DFT results

tetragonal Ca4PbS5 (I4/m, no. 87) by r2SCAN+rVV10 → V/N 23.6 Å³/atom
cubic Cu2AlO4 (Fd-3m, no. 227), neutral oxygen vacancy (V_O), O-rich by DFT (r2SCAN) → defect formation enthalpy ΔHf 1.52 eV
monoclinic SbO(PO4) (C2/c, no. 15) by DFT (r2SCAN) → net magnetic moment μ 0.00 Bohr magnetons per atom
orthorhombic Cs7SbTe2 (Cmc21, no. 36) by r2SCAN+rVV10 → V/N 55.0 Å³/atom
monoclinic LiPa2TaO8 (P2, no. 3) by DFT (r2SCAN) → net magnetic moment μ 0.00 Bohr magnetons per atom
monoclinic B7N5 (C2/m, no. 12) by DFT (r2SCAN) → compression modulus 98 GPa
cubic Nb2Co21C6 (Fm-3m, no. 225) by DFT-PBEsol → shear modulus G 123 GPa, E 326 GPa
GdAlTiO5 (P-1) by r2SCAN+U (on a learned potential's structures, which DFT didn't relax again where its forces were small, with any size correction from that potential's own relaxations) (remark: here with no correction for the supercell's size) → O vacancy migration barrier along the lowest-energy path 1.62 eV